First-principles data

Q: What does PET-OMat-S (machine-learned potential) give for the (110) surface of MnCo4 in I4/m (11.6 Å film)?
A: The surface energy is 2.75 J/m2.

Task: estimate the r²SCAN result for CsSnSb in C2/m.
Answer: density of states within about 0.2 eV of the Fermi level 0.098 states/eV per atom

Measurements on undoped SiC (6H, P63mc) find a band gap of 3.0 eV (298 K).
Task: estimate the DD-RSH-CAM result for a Cu atom occupying a Si lattice site (site 1 of 3) in 6H-SiC (1 in every 24 substituted) (remark: doubtful).
Answer: calculated widest gap near the Fermi level 1.339 eV, net spin moment of the cell 0.500 μB and largest spin moment on one atom 0.150 μB

Task: estimate the GGA-PBEsol result for Rh<sub>6</sub>MnCr<sub>5</sub> in No. 65 (remark: not the ground state; doubtful).
Answer: lowest optical phonon at the zone centre (negative if imaginary) 96.00 cm⁻¹

Q: What does PET-OMat-S+D3(BJ) (machine-learned potential) give for a neutral I vacancy in β-HgAg<sub>2</sub>I<sub>4</sub> (35-atom cell, chemical potentials of the pure elements)?
A: The defect formation energy is 2.24 eV.

Task: estimate the r²SCAN result for a neutral S vacancy (site 4 of 6) in Zn<sub>7</sub>S<sub>6</sub>Se in No. 160 (42 atoms per supercell).
Answer: calculated widest gap near the Fermi level 1.947 eV and calculated gap between filled and empty levels 1.947 eV

Task: estimate the HSE result for PdAg<sub>2</sub>F<sub>4</sub> in No. 14.
Answer: mean electron mass 0.63 m_e

Q: What does r²SCAN give for Pd substituting for Pt in PtAg3 in Pm-3m (1 in 8)?
A: The density of states within about 0.4 eV of the Fermi level is 0.286 states/eV per atom.

Q: What does HSE give for Au substituting for Co in LaCo in R-3m (1 in 14)?
A: The substitution energy is -1.45 eV.

Task: estimate the optB88-vdW result for neutral Y on the Pt site (4-fold site) in Pt<sub>3</sub>FeY<sub>2</sub>Ge<sub>4</sub> in No. 115 (30 atoms per supercell).
Answer: density of states within about 0.4 eV of the Fermi level 0.611 states/eV per atom, spin polarisation near the Fermi level -23.17 % and largest spin moment on one atom 1.891 μB

Task: estimate the LDA result for a neutral Tl vacancy (5-fold site) in Tl<sub>2</sub>Se<sub>2</sub>O<sub>5</sub> in No. 1 (27 atoms per supercell).
Answer: net spin moment of the cell 0.991 μB and largest spin moment on one atom 0.287 μB

Task: estimate the MS0 result for a (11-20)-oriented surface of HfBe<sub>2</sub> in No. 191 (film 11.3 angstroms in thickness).
Answer: density of states within about 0.2 eV of the Fermi level 0.862 states/eV per atom

Task: estimate the GGA-PBEsol result for a neutral Cu-on-Al antisite (next to 10 Al, 1 Cu and 1 Mo) in MoCuAl10 in P-1 (36-atom cell, from the pure elements).
Answer: defect formation energy -0.42 eV

Q: What does HSE give for a K atom occupying a Sr lattice site in Cu<sub>2</sub>SrO<sub>3</sub> in No. 65 (1 in every 9 substituted)?
A: The density of states within about 0.4 eV of the Fermi level is 0.222 states/eV per atom.

Task: estimate the vdW-DF result for a Rh atom occupying a Fe lattice site in GaFe<sub>2</sub>AgTe<sub>4</sub> in No. 121 (1 in every 8 substituted) (remark: doubtful: the moment doesn't fit the electron count, so bands are partly filled on this k-mesh).
Answer: net spin moment of the cell 2.028 μB and largest spin moment on one atom 3.238 μB

Q: What does r²SCAN give for a (001)-oriented surface of NiPt<sub>8</sub> in No. 139 (film 3.9 angstroms in thickness)?
A: The work function is 5.71 eV.